{"compound": "clean Ge(001)-2×1, strained by −3.0% in its plane", "system": "neutral B atom on Ge's site, 1.20 nm² cell", "method": "RPBE//r2SCAN+rVV10", "remark": "r2SCAN+rVV10 missed its lab check", "E_seg, 9th → 1st (outermost) layer (negative if favorable) [eV]": 0.65, "segregation energy from the ninth to the second atomic layer, negative if favourable [eV]": 0.25, "segregation energy from the ninth to the third atomic layer (between the dimer rows), negative if favourable [eV]": 0.22, "E_seg(9→3), site below a dimer row, negative = favourable [eV]": 0.02, "segregation energy from the ninth to the fourth atomic layer (between the dimer rows), negative if favourable [eV]": 0.17, "E(layer 4, under a dimer row) − E(layer 9) [eV]": -0.17}
{"compound": "initially bare Cu(110), after adsorbing 16.7 F per nm²", "system": "reaction 1/2 F2(g) → F(surface), 0.72 nm² cell", "method": "rev-vdW-DF2//r2SCAN+rVV10", "remark": "r2SCAN+rVV10 missed its lab check; a rebuilt layer, which a real surface needn't reach", "ΔEr averaged over coverage from 0 to this value [eV]": -2.64, "average reaction energy from 11.2 per nm² to this coverage [eV]": -2.32}
{"compound": "amorphous oxide with a metal composition of In:Ga:Zn = 5:1:3", "system": "O atom (bonded to 4 In; 3.65 Å from the defect) at an O vacancy (charge +2; the missing O was bonded to 4 In; nearest metals In at 2.2 Å, In at 2.4 Å, In at 2.4 Å, In at 2.4 Å and Zn at 3.6 Å)", "method": "LAK on r2SCAN geometries", "remark": "such values missed their lab check; a learned potential made the glass", "¹⁷O C_Q [MHz]": -1.98}
{"compound": "amorphous InGaZnO4 of low density (4.75 g/cm³)", "system": "O atom (bonded to 1 Ga and 2 Zn; 3.70 Å from the defect) at an O vacancy (charge 0; the missing O was bonded to 1 In and 2 Ga; nearest metals Ga at 1.5 Å, In at 1.9 Å, Ga at 2.7 Å, Zn at 3.2 Å and Zn at 3.3 Å)", "method": "DFT-r2SCAN", "remark": "such values missed their lab check; a learned potential made the glass", "¹⁷O C_Q [MHz]": 4.80, "asymmetry parameter η of the electric field gradient tensor": 0.04}
{"compound": "the gas-phase dissociation CrMe → Cr + CH3", "method": "ωB97M-V//ωB97X-D3(BJ)", "remark": "not checked against measurements", "bond strength (BDE, 0 K) [eV]": 1.98}
{"compound": "mono-Cl-terminated Si(100)-(2×1) (one Cl bonded to each dimer atom)", "system": "etch step (*Si)2(*SiCl)GeCl → the surface without it + GeCl2(g) (GeCl2 leaving, with its neighbour's Cl; Ge in place of the reacting Si atom), A = 1.18 nm² per surface cell", "method": "rev-vdW-DF2//r2SCAN+rVV10", "remark": "not checked against measurements", "reaction energy to the separated products, at the best site found [eV]": 4.28}
{"compound": "gaseous C2F3Cl", "system": "name: chlorotrifluoroethylene", "method": "ωB97X-D3(BJ)", "minimum C-F bond length [Å]": 1.314, "longest C-F bond [Å]": 1.332, "r(C-C) [Å]": 1.323, "d(C-Cl) [Å]": 1.698}
{"compound": "β-Si3N4(0001) surface with 6.0 NH2 and 6.0 NH groups per nm²", "system": "C atom (in C4H10Ga; bonded to 2 H, C and Ga; one of 2 alike) of the adsorbed product of the step N-H* + GaEt3 → N-GaEt2* + C2H6, adsorbate coverage of 0.67 per nm²", "method": "r2SCAN on r2SCAN+rVV10 geometries", "remark": "the product may have lower forms", "C Bader charge (ground state) [e]": -0.34, "Bader charge on C in the core-hole state, including the charge of the hole [e]": -1.15, "Bader electrons gained by the adsorbate upon core-hole creation (overestimates the charge transfer)": 0.20, "range of initial-state C 1s core-level shifts among like atoms (max − min) [eV]": 0.19}
{"compound": "gas-phase dissociation PhCOOH⁻ → C7H5O (SMILES O=[C]c1ccccc1) + OH⁻", "system": "parent molecule: benzoic acid", "method": "ωB97M-V//ωB97X-D3(BJ)", "remark": "not checked against measurements", "ΔE_diss(0 K) [eV]": 3.12}
{"compound": "gaseous ZnMe(Me-amd)", "system": "name: (N,N'-dimethylacetamidinato)(methyl)zinc", "method": "PBE0-D3(BJ)//ωB97X-D3(BJ)", "remark": "not checked against measurements", "vertical ionisation energy (VIE) [eV]": 7.39, "adiabatic ionization potential [eV]": 7.19}
{"compound": "interstitial La in a-SiCN:H with 39 at.% H", "system": "charge state q = +1, arithmetic mean over cells", "method": "DFT-r2SCAN", "remark": "the glass is a bond-switching model", "QTAIM charge of La at the start of migration [e]": 1.99, "net spin moment at the start of migration [μB]": 0, "nearest-neighbor distance of La in the initial state of migration [Å]": 2.25, "strain energy of the glass in the initial state of migration [eV]": 4.94}
{"compound": "pseudomorphic Os overlayer on Rh(110)", "method": "r2SCAN+rVV10", "εxx = εyy relative to fcc (110) at equal atomic volume (positive = tension) [%]": -0.8}
{"compound": "an isolated pair of neutral Fe and Rb atoms", "system": "lowest electronic state found, spin-unrestricted", "method": "scalar-relativistic Hartree-Fock", "remark": "unlike r2SCAN's", "N↑ − N↓ at 2.4 Å separation": 5, "N↑ − N↓ at 2.6 Å separation": 5}
{"compound": "amorphous Al2O3 surface bearing 7.2 OH groups per nm²", "system": "reaction Mo(CO)6 → Mo(CO)5* + CO at a full inhibitor layer of hexanethiol (bound by HexSH + OH* → C6H13S* + H2O; 4.5 per nm²), less one molecule per cell,, slab cell with a surface area of 1.11 nm²", "method": "optB88-vdW//r2SCAN+rVV10", "remark": "not checked against measurements; one patch of a glass that a learned potential made; the slab has a lower form", "ΔEr for non-interacting reactants going to non-interacting products [eV]": 0.94}
{"compound": "the gas-phase dissociative ionization e⁻ + Hf(CF3)(OMe)3 → Hf(CF3)(OMe)2⁺ (rearranged) + OCH3 + 2 e⁻", "method": "B2GP-PLYP-D3(BJ)//ωB97X-D3(BJ)", "remark": "not checked against measurements", "thermochemical threshold at 0 K [eV]": 10.23}
{"compound": "gaseous MoF2Cl", "system": "name: chlorodifluoromolybdenum", "method": "PBE0-D3(BJ)//ωB97X-D3(BJ)", "remark": "not checked against measurements", "vertical ionisation energy (VIE) [eV]": 9.65, "adiabatic ionization potential [eV]": 9.24, "VEA [eV]": 1.09, "electron affinity (adiabatic) [eV]": 1.65, "negative-ion vertical detachment energy [eV]": 2.66}
{"compound": "hydroxylated monoclinic HfO2(-111) with 2.3 terminal and 2.3 bridging OH/nm²", "system": "reaction O-H* + (O)2Hf(C5H5)(NMe2)* → (O)3Hf(C5H5)* + HNMe2 (later ligand exchange; following O-H* + HfCp(NMe2)3 → O-Hf(C5H5)(NMe2)2* + HNMe2 and then O-H* + O-Hf(C5H5)(NMe2)2* → (O)2Hf(C5H5)(NMe2)* + HNMe2; the grafted Hf is bonded to three O of the surface), lateral cell area of 1.31 nm²", "method": "transition-state theory on RPBE//r2SCAN+rVV10", "remark": "r2SCAN+rVV10 missed its lab check on barriers; the products lie above the transition state", "common logarithm of the reaction rate constant over the barrier (s⁻¹) at T = 100 °C": -4.6, "common logarithm of the reaction rate constant over the barrier (s⁻¹) at T = 200 °C": -0.9, "common logarithm of the reaction rate constant over the barrier (s⁻¹) at T = 300 °C": 1.6, "common logarithm of the reaction rate constant over the barrier (s⁻¹) at T = 400 °C": 3.3}
{"compound": "scandium-doped wurtzite GaN (41.7% of cation sites)", "system": "(0001) film, +3% biaxial strain, one Ga28Sc20N48 SQS, lowest-barrier unconstrained switching path found, 48 f.u.", "method": "DFT (LDA)", "remark": "not checked against measurements", "transition-state energy for polarization switching, relative to the initial polar state [meV per formula unit]": 46.2}
{"compound": "amorphous oxide with a metal composition of In:Ga:Zn = 4:1:1", "system": "O atom (neighbours In at 2.02 Å (which has 4 O), In at 2.06 Å (5 O), In at 2.23 Å (6 O)), pristine, quenched model 1, 1 eV broadening, energies calibrated against the measured ZnO peak", "method": "LAK with a full core hole on r2SCAN geometries", "remark": "not checked against measurements; a learned potential made the glass", "absolute height of the 1st of 4 peaks in the oxygen K-edge absorption spectrum [Mb]": 0.76, "σ_peak (O K-edge, 2nd of 4 peaks) [Mb]": 0.75, "σ_peak (O K-edge XAS, peak 3 of 4) [Mb]": 0.76, "maximum cross-section of the 4th of 4 peaks in the O K-edge absorption spectrum [Mb]": 0.40}
{"compound": "Si + Y system (two neutral atoms in free space)", "system": "collision: head-on, energy: CM frame, electronic state: lowest found", "method": "scalar-relativistic CCSD(T)", "remark": "not checked against measurements; less sure, as one determinant describes the pair poorly", "closest-approach distance at 3 eV [Å]": 1.789, "closest-approach distance at 10 eV [Å]": 1.566}
{"compound": "gas-phase dissociative electron attachment e⁻ + SnMeCl → SnCl + CH3⁻", "method": "PBE0-D3(BJ)//ωB97X-D3(BJ)", "remark": "not checked against measurements", "thermochemical threshold at 0 K [eV]": 2.39}
{"compound": "Ru (ruthenium metal)", "space_group": "P6_3/mmc, No. 194", "system": "randomly distributed substitutional Si on Ru sites, c = 3.1/100 per lattice site", "method": "r2SCAN on PBEsol geometries", "density of states at the Fermi level [states/(eV atom)]": 0.76}
{"compound": "cleavage of the SiFCl–H bond in gas-phase SiHFCl", "method": "CCSD(T)//ωB97X-D3(BJ)", "remark": "not checked against measurements", "bond strength (BDE, 0 K) [eV]": 1.87}
{"compound": "wurtzite gallium(III) nitride", "space_group": "P6_3mc, No. 186", "system": "Ir at the Ga position (IrGa), net magnetization 0 μB (q = +2), 1 μB (q = +1)", "method": "DFT-HSE06", "transition level ε(+2/+1) measured from the VBM [eV]": 1.36, "transition level ε(+2/+1) measured down from the CBM [eV]": 1.85}
{"compound": "m-zirconium dioxide", "system": "vacancy-N pair (VO–NO), charge 0, spin 1/2, on the O site with 4 Zr at a mean 2.21 Å and the O site with 3 Zr at a mean 2.09 Å, about C1 symmetry, nucleus: Zr with 5 O at 2.06 to 2.29 Å and 1 N at 2.09 Å, 3.48 Å from the atom with the most spin", "method": "r2SCAN on HSE06 geometries", "spin-up minus spin-down electron count in the atom's Voronoi cell [electrons]": 0.183}
{"compound": "clean NiSi(010) surface (indexed in Pnma with b as the shortest axis)", "system": "F atom (bonded to Mo, and to Ni of the surface) of intact adsorbed MoF6, adsorbate coverage of 0.89 per nm²", "method": "r2SCAN ΔSCF on r2SCAN+rVV10 geometries", "remark": "not checked against measurements; the thin slab distorts; the surface is metastable, as it has a lower form; partly dissociated, with a bond stretched by over 18%; at best metastable, as a reacted form is lower", "F 1s core-level shift (CLS) from F bound to Mo in gas-phase MoF6 after conversion to the vacuum scale by adding the adsorbate-free surface's work function [eV]": -4.11, "F 1s binding-energy shift excluding final-state relaxation, relative to F bound to Mo in gaseous MoF6 and aligned to the vacuum level by adding the adsorbate-free work function [eV]": -1.73, "final-state effect on the F 1s core-electron binding energy shift from F bonded to Mo in gaseous MoF6, with energy scales aligned by adding the adsorbate-free surface's work function [eV]": -2.38}
{"compound": "Mo (molybdenum)", "space_group": "Im-3m, No. 229", "system": "substrate-free layer, 1.37 nm thick, parallel to the (111) plane, 15-layer slab", "method": "PBEsol on rescaled r2SCAN geometries", "remark": "this method missed its lab check on elements' work functions", "work function [eV]": 4.10}
{"compound": "interstitial O in a stack of monoclinic ZrO2(010) between TiN(001) electrodes with 5.5 extra O per nm²", "system": "in the electrode, 2.4 Å from interface 1, 9.2×10¹³ cm⁻²", "method": "DFT-r2SCAN", "remark": "one site in one model; the defect moves or rebonds away from this site; only its sign was checked against measurements", "shift of the metal/oxide barrier for electrons (positive toward higher effective work function) [eV]": -0.04}
{"compound": "W5Si3", "space_group": "I4/mcm", "system": "0.2 at.% excess W", "method": "PBEsol + transition-state theory with r2SCAN vibrations", "remark": "the same calculation in r2SCAN missed its lab check on diffusion in compounds; leaves out a mechanism that could be faster; a lower path may exist", "in-plane (basal) diffusion activation energy Q at 300 °C for net transport of entire formula units (not tracer diffusion) [eV]": 5.81, "common logarithm of the basal-plane net-transport diffusivity (not the tracer value) of whole formula units in cm²/s at 100 °C": -80.7, "common logarithm of the basal-plane net-transport diffusivity (not the tracer value) of whole formula units in cm²/s at 300 °C": -53.3, "common logarithm of the basal-plane net-transport diffusivity (not the tracer value) of whole formula units in cm²/s at 400 °C": -45.7}
{"compound": "dissociative attachment (e + AgCl → Ag⁻ + Cl, gas phase)", "method": "PBE0-D3(BJ)//ωB97X-D3(BJ)", "remark": "not checked against measurements", "thermochemical threshold at 0 K [eV]": 1.98}
{"compound": "zb-AlN:Sc with Sc on 20.8% of cation sites", "system": "fully relaxed, single Al38Sc10N48 SQS", "method": "DFT-PBEsol", "remark": "not checked against measurements", "energy difference from the wurtzite phase, E − E_wurtzite [meV per formula unit]": 82.8}
{"compound": "gas-phase dissociative ionization e⁻ + P(OMe)2 → P(OMe) + OCH3⁺ (rearranged) + 2 e⁻", "method": "r2SCAN-D4//ωB97X-D3(BJ)", "remark": "not checked against measurements", "thermochemical threshold at 0 K [eV]": 10.82}